First-principles data

Task: estimate the r2SCAN result for Pt7Al [#225].
Answer: modulus of elasticity in shear 68 GPa and modulus of elasticity 187 GPa

Q: What does r2SCAN give for Ti3Co2Au3 [P4/mmm]?
A: The modulus of elasticity in shear is 46 GPa and the modulus of elasticity is 125 GPa.

Task: estimate the r2SCAN result for Zn2(AsO4)(OH) [#58].
Answer: modulus of elasticity in shear 36 GPa and modulus of elasticity 95 GPa

Q: What does r2SCAN give for BiZr3N2 [#194]?
A: The modulus of elasticity in shear is 65 GPa and the modulus of elasticity is 171 GPa.

Task: estimate the r2SCAN+rVV10 result for Li3GeSe3 [#148].
Answer: modulus of elasticity in shear 10 GPa and modulus of elasticity 27 GPa

Q: What does r2SCAN give for Ca6TaO8 [#225]?
A: The modulus of elasticity in shear is 73 GPa and the modulus of elasticity is 179 GPa.

Task: estimate the r2SCAN result for AcGe2 [#141].
Answer: modulus of elasticity in shear 20 GPa and modulus of elasticity 54 GPa

Q: What does r2SCAN give for Ni13OsZn6Ga4 [#1]?
A: The modulus of elasticity in shear is 69 GPa and the modulus of elasticity is 185 GPa.

Q: What does r2SCAN give for PtSbAs [#62]?
A: The modulus of elasticity in shear is 47 GPa and the modulus of elasticity is 122 GPa.

Task: estimate the PBEsol result for La7Ni16 [#121].
Answer: modulus of elasticity in shear 32 GPa and modulus of elasticity 88 GPa

Task: estimate the PBEsol result for V2TcSi [F-43m].
Answer: modulus of elasticity in shear 66 GPa and modulus of elasticity 182 GPa

Task: estimate the r2SCAN+rVV10 result for Rb2Ta3Ru8In2Sn5 [#123].
Answer: modulus of elasticity in shear 74 GPa and modulus of elasticity 184 GPa

Q: What does r2SCAN give for suanite (Mg2B2O5)?
A: The modulus of elasticity in shear is 67 GPa and the modulus of elasticity is 172 GPa.
When Mg2B2O5 (phase not stated) is measured, the Young's modulus is 264.6 GPa (single crystal, whiskers, presumably along whisker axis).

Q: What does r2SCAN give for Zr3O3N2 [C2/c]?
A: The modulus of elasticity in shear is 51 GPa and the modulus of elasticity is 125 GPa.

Q: What does r2SCAN give for Y4SiTe3 [#13]?
A: The modulus of elasticity in shear is 37 GPa and the modulus of elasticity is 93 GPa.

Q: What does r2SCAN give for Pt8Ga [I4/mmm]?
A: The modulus of elasticity in shear is 65 GPa and the modulus of elasticity is 180 GPa.